Simulation summary

- orthorhombic EuDyPd$_2$In$_4$ (Amm2): r2SCAN meta-GGA volume 23 Å3/atom